Task: estimate the PET-OMat-S (machine-learned potential) result for orthorhombic Al4Cu2Ag [No. 65] (remark: without LO-TO splitting).
Answer: ω_max(Γ) 325 cm⁻¹

Q: What does PBEsol give for tetragonal CrV7 [No. 139] (remark: without LO-TO splitting)?
A: The ω_max(Γ) is 286 cm⁻¹.

Q: What does HSE06+D3(BJ) give for CS14 [R-3m] (remark: without LO-TO splitting)?
A: The ω_max(Γ) is 1562 cm⁻¹.

Task: estimate the PBEsol result for tetragonal Zn4BeTe5 [No. 82] (remark: without LO-TO splitting).
Answer: ω_max(Γ) 438 cm⁻¹

Task: estimate the PET-OMat-S (machine-learned potential) result for tetragonal AgDyLa2 [No. 139] (remark: without LO-TO splitting).
Answer: ω_max(Γ) 103 cm⁻¹

Q: What does PET-OMat-S (machine-learned potential) give for hexagonal GaZnMn4N2 [No. 187] (remark: without LO-TO splitting)?
A: The ω_max(Γ) is 508 cm⁻¹.

Q: What does PBEsol give for Ti2N2S [Cmc21] (+1% uniaxial strain along [001]) (remark: without LO-TO splitting)?
A: The ω_max(Γ) is 775 cm⁻¹.

Q: What does MACE-MPA-0 (machine-learned potential) give for monoclinic AuNi7Ag2Ca2 [No. 6] (remark: without LO-TO splitting)?
A: The ω_max(Γ) is 251 cm⁻¹.

Task: estimate the MACE-MPA-0 (machine-learned potential) result for Mg2Y3In [Cmmm] (remark: without LO-TO splitting).
Answer: ω_max(Γ) 212 cm⁻¹

Task: estimate the SevenNet-l3i5 (machine-learned potential) result for tetragonal Pt9Zr2Mg [No. 123] (remark: without LO-TO splitting).
Answer: ω_max(Γ) 263 cm⁻¹

Q: What does PBEsol give for monoclinic Mg2BaSi2O7 [No. 15] (remark: without LO-TO splitting)?
A: The ω_max(Γ) is 1013 cm⁻¹.

Q: What does PET-MAD-S 1.6 (machine-learned potential) give for monoclinic Al4PAsBiSb [No. 6] (remark: without LO-TO splitting)?
A: The ω_max(Γ) is 409 cm⁻¹.